SiO2(101) surface (α-cristobalite) bearing 4.9 OH/nm² as single silanols, reaction O-Mo(NtBu)2(NMe2)* + H2O → O-Mo(NtBu)2(OH)* + HNMe2 (co-reactant's ligand exchange; following O-H* + Mo(NtBu)2(NMe2)2 → O-Mo(NtBu)2(NMe2)* + HNMe2; the grafted Mo is bonded to one O of the surface), 1.63 nm² slab cell by RPBE//r2SCAN+rVV10 (remark: r2SCAN+rVV10 missed its lab check on barriers) -> activation energy from the adsorbed state 0.77 eV, transition-state energy relative to the separated reactants 0.48 eV, Ea,rev (from adsorbed products) 0.57 eV, ΔE‡_overall, largest rise from any state to a subsequent one, desorption step included 0.77 eV
H/Si(001)-(2×1) with ε∥ = +1.5%, reaction SiH4(g) + H* → SiH3* + H2(g) (exchange with a surface group; the molecule's Si atom gives one of its own H atoms to the leaving group, and takes the surface's) at a surface Si atom, 2.44 nm² slab cell by RPBE//r2SCAN+rVV10 (remark: not checked against measurements) -> activation energy from the adsorbed state 2.21 eV, transition-state energy relative to the separated reactants 2.38 eV, Ea,rev (from adsorbed products) 2.32 eV, ΔE‡_overall, largest rise from any state to a subsequent one, desorption step included 2.38 eV